Q: What does DFT (r2SCAN) give for Cu on In's site with added H near the interface of amorphous HfO2 on amorphous In2O3 (3.2 Å into the amorphous In2O3 from interface 1) (remark: one site in one model; one charge is only metastable; the glass itself may hold the carrier; includes a wider rearrangement of the stack; its depth differs with its charge; not checked against measurements)?
A: The transition level above valence band of amorphous In2O3 (+2/+1) is -0.26 eV.

Q: What does DFT (r2SCAN) give for lithium interstitial in amorphous ZrB2 (initially placed in the largest voids and relaxed, averaged over sites) (remark: a learned potential made the glass)?
A: The Bader charge of Li (at the easiest hop's saddle) is 0.80 e, the Bader volume of Li (at the easiest hop's saddle) is 2.9 Å³, the magnetic moment of Li (at the easiest hop's saddle) is 0 μB and the distance from Li to its nearest atom (at the easiest hop's saddle) is 1.99 Å.

Task: estimate the DFT (r2SCAN) result for MgZnO2 (Pmc2₁) with 3.12% Mo on the Mg site, 6.6×10²⁰ Mo atoms/cm³ (ordered alloy, periodic array of neutral dopants, at the undoped r2SCAN lattice, site symmetry 1, no spin-orbit coupling) (remark: the same calculation in HSE06 missed its lab check; another form is close in energy, and other methods may prefer it).
Answer: optical effective mass along a (undoped host with as many electrons in rigid bands) 0.429 m_e, optical effective mass along b (undoped host with as many electrons in rigid bands) 0.448 m_e and optical effective mass along c (undoped host with as many electrons in rigid bands) 0.439 m_e

Task: estimate the RPBE on rescaled rev-vdW-DF2 geometries result for substitutional Nb on a top-layer N site of the TiN(100) surface (Nb does not stay on-site when relaxed) (remark: the same calculation in rev-vdW-DF2 missed its lab check on pure metals).
Answer: substitution energy (Nb taken from solid Nb, N returned to gaseous NH3 minus 3/2 H2) 4.70 eV and segregation energy (from the like site 4.3 Å deep, negative if this site is favored) -5.14 eV

Q: What does LAK on r²SCAN geometries give for an O atom (bonded to 2 Ga; to 2 Ga and 1 Zn without the defect; 2.53 Å from the defect) at an O vacancy with one H 2.0 Å away (charge -1; as H on metal; the missing O was bonded to 1 In and 2 Ga; the metals nearest to the vacant site are In at 1.5 Å, Ga at 2.0 Å, Ga at 2.6 Å, Zn at 3.3 Å and Ga at 3.4 Å) in amorphous indium gallium zinc oxide with an atomic ratio of In:Ga:Zn = 2:3:1 (remark: such values missed their lab check; a learned potential made the glass; it may ionize in a larger cell; metals trap two of the electrons, and in HSE06 such forms are almost never as stable as charge +1; the sign means little, as η is near 1)?
A: The quadrupole coupling C_Q of ¹⁷O is 4.11 MHz.

Q: What does transition-state theory on RPBE with rev-vdW-DF2's prefactor give for a single B adatom on bare β-Mo2N(001) (remark: the same calculation in r2SCAN+rVV10 missed its lab check on barriers)?
A: The rate per path of hopping in the easiest direction (25 °C) is 2.9e-29 s⁻¹, the rate per path of hopping in the easiest direction (100 °C) is 6.9e-21 s⁻¹, the rate per path of hopping in the easiest direction (250 °C) is 2.4e-11 s⁻¹ and the rate per path of hopping in the easiest direction (400 °C) is 4.9e-06 s⁻¹.

Q: What does HSE06 on r²SCAN geometries give for a metal with a share of the trapped electrons at interstitial H (charge -1; with two electrons trapped on metals) in amorphous indium gallium zinc oxide with an atomic ratio of In:Ga:Zn = 4:2:3 (remark: such values missed their lab check, which had only other elements; a learned potential made the glass; most sites may ionize in a larger cell; some sites include a lasting rearrangement of the glass; most sites are probably less stable than at charge +1)?
A: The size of the quadrupole coupling C_Q of ¹¹⁵In (mean over 30 sites where that is In) is 280 MHz, the size of the quadrupole coupling C_Q of ¹¹⁵In (lowest of 30 sites where that is In) is 82 MHz, the size of the quadrupole coupling C_Q of ¹¹⁵In (highest of 30 sites where that is In) is 444 MHz, the scatter (1σ) of the size of the quadrupole coupling C_Q of ¹¹⁵In (over 30 sites where that is In) is 99 MHz, the size of the quadrupole coupling C_Q of ¹¹⁵In (mean over the 9 sites where it's bonded to 3 O) is 346 MHz and the size of the quadrupole coupling C_Q of ¹¹⁵In (mean over the 16 sites where it's bonded to 4 O) is 284 MHz.

Task: estimate the r²SCAN+rVV10 result for CF4 adsorbed on the bare (111) facet of Pd (molecularly adsorbed at 0.95 per nm²).
Answer: shortest nonbonded distance from adsorbate F to surface Pd 3.08 Å and largest change in C-F bond length on adsorption -0.003 Å

Q: What does r²SCAN ΔSCF on r²SCAN+rVV10 geometries give for a B atom (bonded to 3 H, and to O of the surface) of intact adsorbed BH3 on hydroxylated monoclinic HfO2(-111) surface (2.3 terminal OH/nm², 2.3 bridging OH/nm²) (coverage = 0.76/nm2) (remark: not checked against measurements)?
A: The core-level B 1s binding-energy shift (relative to B bonded to 3 H in gaseous BH3) is -3.21 eV, the initial-state part of the B 1s shift (relative to B bonded to 3 H in gaseous BH3) is -0.23 eV and the final-state (screening) part of the B 1s shift (relative to B bonded to 3 H in gaseous BH3) is -2.98 eV.

Task: estimate the HISS result for the hydrogen interstitial in C-type Y2O3 (net spin moment: 1 μB for charge 0, 0 μB for charge -1, metastable defect configuration for charge 0) (remark: one charge is never the lowest (negative U); such values missed their lab check).
Answer: vertical emission energy if radiative (electron capture at charge 0) 2.43 eV and vertical photoionization energy (electron release from charge -1) 5.60 eV

Q: What does HSE06 on r²SCAN+rVV10 geometries give for polar orthorhombic (Pca21) ZrO2 with Zn on 3.12% of the cation sites and compensating vacancies on 1.56% of the O sites (Zr31ZnO63 SQS (one configuration), (111) film strained biaxially by -2%, collective polarization reversal, o-t-o path)?
A: The calculated band gap (at the transition state) is 5.15 eV.

Task: estimate the DD-PBE0 on HSE06 geometries result for a calcium dopant on a gallium site complexed with a magnesium dopant on a gallium site in hexagonal GaN (charge 0, spin 1, about C1 symmetry, nucleus: Ga with 4 N at 1.93 to 1.95 Å, 5.38 Å from the atom with the most spin) (remark: the isotropic part lacks core polarization).
Answer: isotropic ⁶⁹Ga hyperfine coupling a -47.6 MHz and axial ⁶⁹Ga hyperfine coupling b (A∥ = a + 2b) 1.12 MHz